First-principles data

We ran PBEsol on RbBaAs (P4/nmm) (remark: doubtful) and found that its mean high-frequency relative permittivity is 6.168, its isotropic average of the lattice thermal conductivity tensor at 300 K is 1.294 W m-1 K-1, its lattice thermal conductivity κ<sub>⊥</sub> (normal to c) at 300 K is 1.393 W m-1 K-1, its lattice thermal conductivity parallel to c (300 K) is 1.095 W m-1 K-1, its average lattice thermal conductivity of the isotopically pure crystal at 300 K is 1.295 W m-1 K-1 and its zero-frequency electronic refractive index (directional average) is 2.484.

When PtAlSn (F-43m) is calculated with HSE06, the lowest zone-center optical phonon frequency (negative if imaginary) is 167.5 cm-1.

When Co<sub>4</sub>Al<sub>3</sub>Sn (P4/mmm) is calculated with MACE-MPA-0 (machine-learned potential), the incompressibility is 179 GPa.

We ran r2SCAN+SOC on HfIr<sub>2</sub>Zn (P4/mmm) and found that its enthalpy of formation is -0.77 eV/atom.

We ran r2SCAN on trigonal silver dicyanamide (AgC<sub>2</sub>N<sub>3</sub>) (uniaxial strain ε = +2% along [1-100]) (remark: doubtful: two programs disagree under PBEsol) and found that its lattice parameter a is 3.576 Å and its c is 23.76 Å. Measurements on unstrained AgC2N3 (P3121) find a = 3.601, c = 22.868 Å (single crystal, X-ray diffraction).

We ran GAM on Ti<sub>2</sub>Ag (I4/mmm) (uniaxial strain ε = +2% along [100]) and found that its lowest zone-center optical phonon frequency (negative if imaginary) is 137.1 cm-1.

When Rb<sub>2</sub>CdSnCl<sub>6</sub> (R-3) is calculated with PBEsol, the volume is 29.6 Å^3/atom.

We ran HSE06 on NbMo<sub>2</sub> (Cmcm) (under 2 GPa) and found that its electronic density of states near the Fermi level (within about 0.2 eV) is 0.385 states/eV per atom.

We ran GW (G0W0 from PBE) on rubidium tribromide (RbBr<sub>3</sub>) (P-1) (at the lattice parameters of KBr<sub>3</sub>) and found that its calculated smallest valence-to-conduction band gap at the same k-point is 4.070 eV.

We ran PET-OMAD-S (machine-learned potential) on AuInGe (F-43m) and found that its enthalpy of formation is 0.09 eV/atom.

We ran r2SCAN on AgBaIrH<sub>6</sub> (F-43m) and found that its mean high-frequency relative permittivity is 4.557, its zero-frequency electronic refractive index (directional average) is 2.135 and its signed birefringence (n<sub>ε</sub> − n<sub>ω</sub>) is 0.000.

We ran r2SCAN on KNaS<sub>2</sub>O<sub>5</sub> (P2<sub>1</sub>/m) and found that its volume is 17.9 Å^3/atom.

We ran TM on Bi<sub>4</sub>As<sub>2</sub>S<sub>3</sub> (P-3m1) (remark: doubtful: it includes the strain energy of another functional's geometry) and found that its enthalpy of formation is -0.23 eV/atom.

We ran PBEsol on La<sub>2</sub>AgAu (R3m) and found that its volume is 29.3 Å^3/atom.

When In<sub>2</sub>Hf<sub>2</sub>O<sub>7</sub> (C2/m) (at the lattice parameters of Sc<sub>2</sub>Hf<sub>2</sub>O<sub>7</sub>) is calculated with r2SCAN, the calculated bandgap is 3.37 eV.

We ran r2SCAN on MoPt2-type VPt<sub>2</sub> (Immm) ((010)-plane biaxial strain: -2.25%, cell clamped out of plane) and found that its electronic density of states near the Fermi level (within about 0.2 eV) is 0.598 states/eV per atom, its average electron speed at the Fermi level is 5.330 10⁵ m/s, its strain energy is 28.47 meV per atom and its direction-averaged in-plane stress σ<sub>ip</sub> (positive for tension) is -14.96 GPa.

We ran r2SCAN on BaZrN<sub>2</sub> (I-42d) and found that its volume is 19.4 Å^3/atom.

We ran r2SCAN on TiMo2 (Fmmm) and found that its volume is 15.8 Å^3/atom.

We ran PBEsol on Ti6In2CN (Fm-3m) and found that its volume is 14.5 Å^3/atom.

We ran PBEsol on NaLiRaSnSe<sub>4</sub> (I-4) (uniaxial strain ε = +3.6% along [001]) (remark: without LO-TO splitting) and found that its ω<sub>max</sub>(Γ) is 341 cm-1.

We ran PBEsol on scandium monotelluride (ScTe) (P-6m2) and found that its enthalpy of formation is -1.16 eV/atom.

We ran HSE06 on YIn<sub>2</sub>AlN<sub>4</sub> (Pm) and found that its lowest zone-center optical phonon frequency (negative if imaginary) is 93.56 cm-1.

When MgCo<sub>2</sub>In (Fm-3m) is calculated with HSE06, the volume is 13.8 Å^3/atom.

When YScIn<sub>2</sub>N<sub>4</sub> (I4/mmm) (under 4 GPa) is calculated with TASK, the calculated bandgap is 1.01 eV.

When Cu3Au-type Ni<sub>3</sub>In (uniaxial strain ε = +1.2% along [001]) is calculated with PBEsol (remark: without LO-TO splitting), the ω<sub>max</sub>(Γ) is 257 cm-1.

When Ca<sub>2</sub>AgIn (Fm-3m) is calculated with HSE12s, the electronic density of states near the Fermi level (within about 0.2 eV) is 0.535 states/eV per atom, the average electron speed at the Fermi level is 7.698 10⁵ m/s, the Voigt–Reuss–Hill shear modulus is 18.49 GPa, the E<sub>VRH</sub> is 47.20 GPa, the elastic stiffness coefficient c<sub>11</sub> is 45.87 GPa and the elastic stiffness coefficient c<sub>12</sub> is 29.81 GPa.

When InAl<sub>3</sub>N<sub>3</sub>As (Pm) (under 4 GPa) is calculated with HSE06 (remark: without LO-TO splitting), the ω<sub>max</sub>(Γ) is 746 cm-1.

We ran r2SCAN on ScTlGeCl<sub>6</sub> (P312) and found that its calculated bandgap is 3.28 eV.

We ran PBEsol on Ca<sub>2</sub>In<sub>2</sub>I<sub>5</sub>Cl (Amm2) and found that its incompressibility is 20 GPa.

We ran mBEEF on KRbCl<sub>2</sub>F<sub>2</sub> (Cmcm) (remark: doubtful) and found that its hole effective mass m<sub>h</sub>* harmonically averaged over directions is 4.165 m_0.

We ran MS0 on Pb<sub>4</sub>S<sub>2</sub>SeTe (Cm) (remark: doubtful) and found that its hole effective mass m<sub>h</sub>* harmonically averaged over directions is 0.114 m_0.

We ran PBEsol on Pb<sub>4</sub>SSe<sub>2</sub>Te (R3m) and found that its volume is 37.2 Å^3/atom.